{"formula": "low-density non-crystalline InGaZnO₄ (mass density 4.75 g/cm³)", "case": "O atom (neighbours In at 2.10 Å (which has 5 O), In at 2.11 Å (5 O), In at 2.14 Å (4 O); 2.19 Å from the defect) at an O vacancy holding one H (charge -1; as H on metal; the missing O was bonded to 3 In; nearest metals In at 2.0 Å, In at 2.2 Å, In at 2.3 Å, Ga at 3.2 Å and Zn at 3.6 Å)", "xc": "r²SCAN ΔSCF", "remark": "not checked against measurements; a learned potential made the glass; it may ionize in a larger cell; metals trap two of the electrons, and in HSE06 such forms are almost never as stable as charge +1; without the cell's charged background, about 0.2 eV higher per unit of positive charge", "ΔEB(O 1s) with respect to the pristine-film O average [eV]": -1.27}
{"formula": "bare Ru(0001)", "case": "O atom (in Cl3MoO; bonded to Mo, and to Ru of the surface) of the adsorbed product of the step MoOCl4 → MoOCl3* + Cl*, coverage 0.99 per nm²", "xc": "RPBE ΔSCF on r²SCAN+rVV10 geometries", "remark": "not checked against measurements; the product may have lower forms", "O 1s CLS vs. Mo-bonded O in gas-phase MoOCl₄ (WF of the adsorbate-free surface added) [eV]": -4.09}
{"formula": "monoclinic HfO2(010) between Mo(110) electrodes", "case": "O atom (bonded to 2 Hf at 2.09 to 2.72 Å and 3 Mo at 2.12 to 2.16 Å; 1.4 Å outside the electrode's outer plane) in a stack", "xc": "PBEsol ΔSCF on r²SCAN geometries", "remark": "atoms' shifts narrowly missed their lab check; one small model of the interface; the shift's zero is unsure by a few tenths of an eV", "O 1s XPS chemical shift referenced to the average binding energy of sites 3 to 5.5 Å from the metal in monoclinic HfO₂(010) [eV]": 0.20, "initial-state contribution to the O 1s core-level shift relative to the mean line position 3 to 5.5 Å from the metal in monoclinic HfO₂(010) [eV]": 1.00, "O 1s core-level shift (CLS), final-state part only, relative to the mean BE 3–5.5 Å from the metal in the monoclinic HfO₂(010) layer [eV]": -0.80}
{"formula": "α-cristobalite SiO2(101) with 4.9 single silanols per nm²", "case": "O atom (in Cl3HfOZn; bonded to Zn and Hf) of the adsorbed product of the step Zn-O-H* + HfCl4 → Zn-O-HfCl3* + HCl (earlier: ZnMe2 binds at O-H and loses Me as CH4, then H2O replaces the grafted group's Me with OH, releasing CH4), coverage 0.61 per nm²", "xc": "PBEsol ΔSCF on r²SCAN+rVV10 geometries", "remark": "not checked against measurements; the product may have lower forms", "ΔEB(O 1s) relative to O bound to 2 H in H₂O(g) [eV]": -3.30}
{"formula": "SiO₂ on (111) silicon", "case": "O atom (bonded to 2 Si at 1.60 to 1.61 Å with an angle of 149°; 5.5 Å into the amorphous SiO2 from the interface) in a stack", "xc": "HSE06 ΔSCF", "remark": "atoms' shifts narrowly missed their lab check; one small model of the interface", "ΔBE(O 1s) vs. the amorphous SiO₂ interior mean [eV]": -0.06}
{"formula": "HfO₂/In-terminated InAs(001)", "case": "O atom (bonded to 1 Hf at 2.00 Å and 2 In at 2.18 to 2.29 Å; 0.3 Å into the InAs from the interface) in a stack", "xc": "r²SCAN ΔSCF on HSE06 geometries", "remark": "atoms' shifts narrowly missed their lab check; one small model of the interface; includes this model's interface dipole", "ΔBE(O 1s) vs. the amorphous HfO₂ interior mean [eV]": -1.19}
{"formula": "amorphous In-Ga-Zn-O (In:Ga:Zn = 3:1:2)", "case": "O atom (neighbours Ga at 1.82 Å (which has 4 O), In at 2.13 Å (5 O), In at 2.17 Å (6 O); 2.49 Å from the defect) at interstitial H (charge -1; as H on metal; nearest metals Ga at 1.7 Å, In at 1.9 Å, Zn at 2.2 Å, Ga at 3.0 Å and In at 3.4 Å)", "xc": "HSE06 ΔSCF on r²SCAN geometries", "remark": "not checked against measurements; a learned potential made the glass; the structure isn't a minimum in HSE06; usually not the lowest form at this charge; without the cell's charged background, about 0.2 eV higher per unit of positive charge", "ΔEB(O 1s) with respect to the pristine-film O average [eV]": -0.55}
{"formula": "a-GaZnO (Ga:Zn = 1:5)", "case": "O atom (of a hydroxyl; neighbours Zn at 1.92 Å (which has 4 O), Zn at 2.07 Å (4 O), Zn at 2.09 Å (4 O); H at 0.997 Å; 1.0 Å from the defect) at interstitial H (charge +1; as a hydroxyl; nearest metals Zn at 2.3 Å, Zn at 2.4 Å, Zn at 2.5 Å, Zn at 2.7 Å and Zn at 3.0 Å)", "xc": "HSE06 ΔSCF on r²SCAN geometries", "remark": "a learned potential made the glass; without the cell's charged background, about 0.2 eV higher per unit of positive charge", "ΔEB(O 1s) with respect to the pristine-film O average [eV]": 1.69}
{"formula": "a-InGaO (In:Ga = 1:5)", "case": "O atom (neighbours Ga at 1.80 Å (which has 4 O), Ga at 1.85 Å (5 O), Ga at 1.93 Å (5 O)), non-defective cell, melt-quench realization 1", "xc": "LAK ΔSCF on r²SCAN geometries", "remark": "not checked against measurements; a learned potential made the glass", "ΔEB(O 1s) with respect to the pristine-film O average [eV]": -0.20}
{"formula": "amorphous In-Ga-Zn-O (In:Ga:Zn = 1:2:1)", "case": "O atom (neighbours Ga at 1.84 Å (which has 4 O), Zn at 1.95 Å (4 O), Ga at 1.98 Å (5 O)), non-defective cell, melt-quench realization 4", "xc": "r²SCAN ΔSCF", "remark": "not checked against measurements; a learned potential made the glass", "ΔEB(O 1s) with respect to the pristine-film O average [eV]": -0.03}
{"formula": "sapphire (aluminum(III) oxide)", "case": "Zn_Al-v_O pair, charge -1, atom: O with 3 Al at 1.81 to 1.91 Å and 1 Zn at 2.06 Å, 2.1 Å from the defect", "xc": "HSE06 ΔSCF on r²SCAN geometries", "remark": "such values missed their lab check", "ΔEB(O 1s) relative to the perfect crystal [eV]": -1.00}
{"formula": "OH-terminated amorphous HfO₂ (6.7 OH nm⁻²)", "case": "O atom (in CH3O3S; bonded to S) of reacted MeSO3H (split into CH3O3S (on Hf) and H (on O)), areal coverage of 0.84 per square nanometer", "xc": "PBEsol ΔSCF on r²SCAN+rVV10 geometries", "remark": "not checked against measurements; one small patch, and a learned potential made the glass; other products may be lower", "O 1s CLS w.r.t. the S-bound O site of gas-phase MsOH [eV]": -2.25}
{"formula": "Ga₂O₃ with an amorphous structure", "case": "O atom (neighbours Ga at 1.77 Å (which has 4 O), Ga at 1.89 Å (5 O), Ga at 1.96 Å (3 O); 3.34 Å from the defect) at an O vacancy holding one H (charge -1; as H on metal; the missing O was bonded to 3 Ga; nearest metals Ga at 1.7 Å, Ga at 1.9 Å, Ga at 2.3 Å, Ga at 3.4 Å and Ga at 3.6 Å)", "xc": "r²SCAN ΔSCF", "remark": "not checked against measurements; a learned potential made the glass; metals trap two of the electrons, and in HSE06 such forms are almost never as stable as charge +1; without the cell's charged background, about 0.2 eV higher per unit of positive charge", "ΔEB(O 1s) with respect to the pristine-film O average [eV]": -0.83}
{"formula": "nitrided SiO2 on the polar faces of 4H-SiC", "case": "O atom (bonded to 2 Si at 1.64 to 1.67 Å with an angle of 122°; 4.5 Å from the defect's centre; 0.9 Å into the amorphous SiO2 from the interface at the Si face (0001) of 4H-SiC) at an O vacancy (charge 0; 3.0 Å into the amorphous SiO2 from the interface at the Si face (0001) of 4H-SiC) in a stack", "xc": "HSE06 ΔSCF", "remark": "atoms' shifts narrowly missed their lab check; one small model of the interface", "O 1s chemical shift relative to the same atom in the absence of the defect [eV]": -0.02}
{"formula": "amorphous In-Ga-Zn-O (In:Ga:Zn = 2:2:1)", "case": "O atom (of a hydroxyl; neighbours Zn at 1.99 Å (which has 4 O), In at 2.15 Å (6 O); H at 0.986 Å; 0.99 Å from the defect) at interstitial H (charge +1; as a hydroxyl; nearest metals Zn at 2.3 Å, Zn at 2.5 Å, In at 2.7 Å, Ga at 2.9 Å and Ga at 3.0 Å)", "xc": "LAK ΔSCF on r²SCAN geometries", "remark": "a learned potential made the glass; includes a lasting rearrangement of the glass; without the cell's charged background, about 0.2 eV higher per unit of positive charge", "ΔEB(O 1s) with respect to the pristine-film O average [eV]": 0.84}
{"formula": "amorphous InGaZnO₄ capped with amorphous HfO₂", "case": "O atom (bonded to 3 Ga at 1.88 to 2.00 Å; 2.9 Å from the defect's centre; 4.8 Å into the amorphous InGaZnO4 from the interface) at an O vacancy (charge 0; 6.5 Å into the amorphous InGaZnO4 from the interface) in a stack", "xc": "r²SCAN ΔSCF on HSE06 geometries", "remark": "atoms' shifts narrowly missed their lab check; one small model of the interface", "O 1s chemical shift from the average binding energy in the bulk-like region of the amorphous InGaZnO₄ in the absence of the defect [eV]": 0.70}